Calculated properties

Task: estimate the r2SCAN meta-GGA result for CaMg₂In₄ in I4/mmm.
Answer: first-neighbor distance r(Mg–Mg) 2.95 Å, first-neighbor distance r(In–In) 3.06 Å and minimum Ca–In interatomic distance 3.27 Å

Q: What does r2SCAN meta-GGA give for BaAgB₉O₁₅ in R3c?
A: The C11 is 76.8 GPa, the C12 is 41.4 GPa, the C13 is 52.4 GPa, the C33 is 110 GPa, the C44 is 30.1 GPa and the C14 is 14.9 GPa.

Q: What does HSE06 hybrid DFT give for ZnZr₄S₈ in R3̄m?
A: The calculated band gap Eg is 0.00 eV.

Task: estimate the r2SCAN meta-GGA result for HfTi₂Ni₂Pd₂As₄ in Pm.
Answer: Hf 5d partial density of states at the Fermi level per eV per Hf atom 0.24, Ti 3d partial density of states at the Fermi level per eV per Ti atom 0.44, Ni 3d partial density of states at the Fermi level per eV per Ni atom 0.19, Pd 4d partial density of states at the Fermi level per eV per Pd atom 0.073, As 4s partial density of states at the Fermi level per eV per As atom 0.005 and As 4p partial density of states at the Fermi level per eV per As atom 0.063

Task: estimate the HSE06 hybrid DFT result for RuSeS in P213.
Answer: calculated direct gap Eg^dir 1.71 eV and calculated band gap in the presence of spin-orbit coupling 1.41 eV

Q: What does r2SCAN meta-GGA give for Ca2Ti6O11N2 in Cm?
A: The b-axis hole effective mass is 0.42 m_0 and the effective hole mass along the crystallographic c axis is 3.4 m_0.

Task: estimate the r2SCAN meta-GGA result for Y₆Ni₂Ag in Immm.
Answer: imaginary dielectric function ε2 (interband only) at 3 eV 11 and imaginary dielectric function ε2 (interband only) at 5 eV 4.7

Task: estimate the r2SCAN meta-GGA result for Mn2FeSi in F-43m.
Answer: imaginary dielectric function ε2 (interband only) at 0.5 eV 11, imaginary dielectric function ε2 (interband only) at 0.75 eV 30, imaginary dielectric function ε2 (interband only) at 1 eV 17, imaginary dielectric function ε2 (interband only) at 1.25 eV 31, imaginary dielectric function ε2 (interband only) at 1.5 eV 31 and imaginary dielectric function ε2 (interband only) at 2 eV 25

Task: estimate the r2SCAN meta-GGA result for CsNa(ClO₄)₂ in R3̄m.
Answer: average volume per atom 15.5 Å3/atom

Q: What does r²SCAN+rVV10 shifted to the HSE06 gap give for Rb₂Ac₂PaSe₆ in C2/m?
A: The calculated onset–gap separation (E_onset − E_gap) is 0.03 eV, the direct optical absorption onset E_onset at 10 μm⁻¹ is 4.48 eV, the α_dir(589 nm) is 0.00 per μm and the ideal PCE at 0.5 μm absorber thickness (direct transitions only) is 9.3 %.

Task: estimate the r2SCAN meta-GGA result for NaLiCr₂N₄ in I4̄.
Answer: N atomic magnetic moment μ(N) -0.13 μB

Task: estimate the r²SCAN+U result for Cu₃Co₄ZrO₁₂ in Im3̄.
Answer: log-log slope of magnetic moment versus volume 6.16 and K 251 GPa

Q: What does HSE06 hybrid DFT give for ZnB₂O₄ in C2/c?
A: The calculated direct gap Eg^dir is 6.80 eV and the calculated band gap in the presence of spin-orbit coupling is 6.54 eV.

Q: What does HSE06 hybrid DFT give for PuF₄ in Fmmm?
A: The calculated direct gap Eg^dir is 3.97 eV.

Q: What does r²SCAN+rVV10 give for LiBaScTe₃ in Cmcm?
A: The electron effective mass m* is 0.53 m_0.

Task: estimate the r2SCAN meta-GGA result for Ag₇Ga₂Al₂ in Imm2.
Answer: mean Ag Bader volume 19.0 Å³, mean Ga Bader volume 15.3 Å³ and mean Al Bader volume 11.9 Å³